1. gaseous SI⁺, triplet, cation of: sulfur monoiodide: ωB97X-D3(BJ) Hirshfeld charge on the S atom 0.38 e, Hirshfeld charge on the I atom 0.62 e, Hirshfeld spin population on the S atom 1.28, Hirshfeld spin population on the I atom 0.72
2. gaseous S(O)H2⁻, doublet, in loosely held pieces, anion of: dihydridooxosulfur: ωB97X-D3(BJ) Hirshfeld charge on the S atom -0.73 e, Hirshfeld charge on the O atom -0.31 e, least positive Hirshfeld charge on one H atom -0.03 e, most positive Hirshfeld charge on one H atom 0.07 e, Hirshfeld spin population on the S atom 0.01, Hirshfeld spin population on the O atom 0.95